Simulation summary

| Crystal | Symmetry | System | Theory | Calculated VBM–CBM gap [eV] |
|---|---|---|---|---|
| Nb6VPd(1 0 0) slab | I4/mmm, no. 139 | thickness t = 4.6 Å | HSE | 0.00 |
| InCu5Ga2 | I4/mmm, no. 139 | - | mBEEF | 0.00 |
| KBa2BiO | C2/m | - | HSE | 0.70 |
| CdHg4S2Se3 | Imm2 | (100) surface, 8.5 Å film | SOGGA | 0.70 |
| TiTa5(1 0 0) slab | P21/m, no. 11 | thickness t = 10.7 Å | HSE | 0.00 |
| ZnInNO | Pmc21, no. 26 | - | evGW0@r2SCAN | 0.88 |
| LaAu2Zn2(1 0 0) slab | I4/mmm, no. 139 | thickness t = 8.2 Å | GGA-PBEsol | 0.00 |
| Ir2NiGe4 | C2/m, no. 12 | - | HISS | 0.00 |